Simulation summary

When Al on the Ga sublattice near the interface of an Al<sub>0.25</sub>Ga<sub>0.75</sub>N film pseudomorphic to GaN(0001) (1.0 Å into the GaN from interface 1, the Ga face, (0001), of GaN against Al0.25Ga0.75N, at a site bonded to 4 N) is calculated with DFT (r2SCAN) (remark: one site in one model; shallow levels aren't counted), the charge state stable throughout the band gap of GaN is 0.00 e. We ran DFT (r2SCAN) on oxygen vacancy (V_O) in the vicinity of the HfO<sub>2</sub>/GaN(0001) interface (3.9 Å into the amorphous HfO2 from interface 2, the N face, (000-1), of GaN against HfO2, at a site bonded to 4 Hf) (remark: one site in one model; shallow levels aren't counted; the defect moves or rebonds away from this site; a lower structure may be missing) and found that its charge state stable throughout the band gap of GaN is 2 e.